{"compound": "tetragonal TiMoAl6", "space_group": "P4/mmm", "system": "Hg_Al center (next to 8 Al and 4 Ti), 1-in-24 replacement", "method": "r2SCAN", "lattice parameter a [Å]": 3.810, "length of lattice vector c [Å]": 8.459, "⟨dNN⟩ (dopant site, 12-fold coordination) [Å]": 2.831, "ΔV/V (per-atom volumes) [%]": 1.423}
{"compound": "tetragonal BaIr4Si4", "space_group": "I4/m", "method": "vdW-DF3-opt2", "remark": "doubtful: it includes the strain energy of another functional's geometry", "heat of formation [eV/atom]": -0.72}